Simulation summary

At the PBE level, Fe₂Pd₃Pt₃ in No. 42 shows a net magnetic moment μ of 0.99 Bohr magnetons per atom.
At the PBE level, a CoFe(010) slab in No. 67 (7.9 Å film) shows a net magnetic moment μ of 2.18 Bohr magnetons per atom.